Calculated properties

Crystal & Case & Functional & Remark & Segregation energy with respect to the interstitial solute in bulk Rh (negative if bound) [eV] \\
\hline
B-doped Σ9 (114)[1-10] symmetric tilt grain boundary of fcc Rh & interstitial site of lowest energy, 1 impurity atom per 1.23 nm² & r²SCAN & this method missed its lab check & -0.62 \\